DFT results

Compound, Symmetry, Theory, Result
trigonal MnMg2I6, "P-31m, no. 162", rVV10, shear modulus (Hill average) 10.44 GPa; Young's modulus (Hill average) 26.78 GPa; elastic constant C11 47.57 GPa; elastic constant C12 16.22 GPa; elastic constant C13 9.54 GPa; elastic constant C33 27.42 GPa
monoclinic Ni2YLaO5, "Pm, no. 6", PET-MAD-S 1.6 (machine-learned potential), shear modulus (Hill average) 55.58 GPa; Young's modulus (Hill average) 147.5 GPa; highest zone-centre vibration of the computed cell 611.5 cm⁻¹; energy of mixing from La2Ni2O5 and Y2Ni2O5 in the P42/m structure 13.16 meV/atom; Poisson's ratio (Hill average) 0.327; longitudinal speed of sound in a polycrystal 5.818 km/s